Computed values

AM05+SOC gives γ′-TiCo$_{3}$ (under biaxial strain of +1.5% in the (001) plane, other dimensions fixed) a net magnetic moment of 0.68 μB/atom.
r2SCAN predicts that the yttrium titanium niobium germanide Y$_{2}$TiNbGe$_{2}$ (space group P$\bar{4}$m2, No. 115) (lattice parameters set to Sc$_{2}$TiNbGe$_{2}$ values) (remark: doubtful: two programs disagree under PBEsol) has a net magnetic moment of 0.12 μB/atom.
r²SCAN+rVV10 predicts that TiPt2Se4Te2 (space group P-3m1) (-2% uniaxial strain along [11-20]) has a net magnetic moment of 0.03 μB/atom.
optPBE-vdW predicts that CrMn2Ni (space group Fm-3m) (remark: doubtful) has a net magnetic moment of 1.06 μB/atom.
r2SCAN predicts that the sodium gold cobalt oxide Na$_{2}$AuCoO$_{4}$ (space group Cm, No. 8) ((100) biaxial strain, ε = +0.75%) has a net magnetic moment of 0.00 μB/atom.
r²SCAN+D3(BJ)-ATM predicts that the titanium vanadium molybdenum oxide TiVMo$_{2}$O$_{6}$ (space group R3, No. 146) ((0001) biaxial strain, ε = +3.6%) (remark: doubtful: the cells may be in different spin or electronic states, so their differences needn't come from the stated change) has a net magnetic moment of 0.52 μB/atom.
r²SCAN+rVV10 predicts that TiNbCo6 (space group P4/mmm) (remark: doubtful) has a net magnetic moment of 0.84 μB/atom.
rVV10 predicts that TiWS$_{2}$Te$_{2}$ (space group P$\bar{6}$m2, No. 187) (uniaxially strained by +2% along [11$\bar{2}$0]) (remark: doubtful: the cells may be in different spin or electronic states, so their differences needn't come from the stated change) has a net magnetic moment of 0.03 μB/atom.
AM05+U+SOC gives gadolinium(III) oxide (space group R$\bar{3}$c, No. 167) a net magnetic moment of 2.78 μB/atom.
r2SCAN predicts that SrCuO$_{6}$I (space group P312, No. 149) (uniaxial strain ∥ [1$\bar{1}$00]: +1.5%, transverse dimensions constant) (remark: doubtful: two programs disagree under PBEsol) has a net magnetic moment of 0.22 μB/atom.
r2SCAN gives defect chalcopyrite manganese thiogallate ((001) biaxial strain, ε = +3%) a net magnetic moment of 0.71 μB/atom.
LDA (VWN) predicts that the Ru-Co compound Ru$_{2}$Co$_{3}$ (space group C2/m, No. 12) has a net magnetic moment of 0.82 μB/atom.